ScInAlN₃ [P3m1, no. 156] | LDA (remark: without LO-TO splitting) | ω_max(Γ) 677 1/cm
B1 strontium telluride | PBEsol (remark: without LO-TO splitting) | ω_max(Γ) 120 1/cm
Al₂PN [P4̄m2, no. 115] | PBE (remark: without LO-TO splitting) | ω_max(Γ) 510 1/cm
NbIr₃ [Pm3̄m, no. 221], lattice fixed to that of HfIr₃ | PBEsol (remark: without LO-TO splitting) | ω_max(Γ) 154 1/cm
AuAg₂In [P6̄m2, no. 187] | PET-OMat-S (machine-learned potential) (remark: without LO-TO splitting) | ω_max(Γ) 158 1/cm
TiMo [Pm3̄m, no. 221] | PET-OMAD-S (machine-learned potential) (remark: without LO-TO splitting) | ω_max(Γ) 273 1/cm
PdCdF₆ [R3̄, no. 148] | PET-OMAD-S (machine-learned potential) (remark: without LO-TO splitting) | ω_max(Γ) 575 1/cm
GaAlAs₂ [P3m1, no. 156], [0001] axis strained uniaxially by +3.6% | PBEsol (remark: without LO-TO splitting) | ω_max(Γ) 346 1/cm